* titanium(III) nitride (Fm-3m), [010]-oriented step edge on the (100) face, unreconstructed, one layer high, from the vicinal (601) surface with terraces 12.6 Å wide: r2SCAN+rVV10 on rescaled PBEsol geometries (remark: rough, as it depends on the slab's thickness; such dipoles came out smaller than the few measured ones) step dipole per period along the edge (positive values lower the work function) -0.002 D